formula, symmetry, case, functional, remark, result
Rh(111) with adsorbed CH3C(C)OH, -, -, r²SCAN+rVV10//rev-vdW-DF2, the same calculation in rev-vdW-DF2 missed its lab check; the slab's lower magnetic state isn't used, "ΔEf (vs. CH4(g), H2O(g), H2(g)) 2.58 eV"
reaction Mo(cyclo[CCHCHCHCHCH])* → Mo* + cyclo[CCHCHCHCHCH]* on Si-terminated tetragonal MoSi2(112), -, -, RPBE//rev-vdW-DF2, DFT didn't follow the whole path, energy barrier for the surface reaction from the adsorbed initial state 1.71 eV
Cu, Fm-3m, "free-standing 1.35 nm diameter [100] nanowire, 45 atoms per repeat, 300 K, current along the wire, by projection on atomic spheres", DFT (r2SCAN), -, proportion of the total ballistic conductance G_bal on atoms with reduced coordination 49.0 %
bare Pt(111), -, "one impact of a neutral 4 eV Xe atom, incident at 45° from the normal, on a line that passes 0.44 Å from Pt at the top and 1.89 Å from Pt at the top, slab at 0 K", r²SCAN molecular dynamics, "one trajectory, not a mean", final kinetic energy Ek of the atoms left behind after a 449 fs simulation 0.42 eV; potential energy change at the end of the simulation (449 fs) 0.66 eV; energy dissipated by the damping representing the surrounding solid by the end of the 449 fs run 0.43 eV